First-principles data

aluminum nitride, complex formed by Zn incorporated on the Al sublattice and Mg incorporated on the Al sublattice, charge +1, spin 3/2, about C1 symmetry, nucleus: N with 3 Al at 1.89 to 1.92 Å and 1 Zn at 2.07 Å, 6.12 Å from the atom with the most spin by r²SCAN on HSE06 geometries (remark: the ground state is unsure; in a test radical the isotropic part was over 25% off the all-electron value) => ¹⁴N Fermi contact hyperfine constant 8.51 MHz, axial part b of the ¹⁴N hyperfine interaction (A∥ = a$_{iso}$ + 2b) 6.75 MHz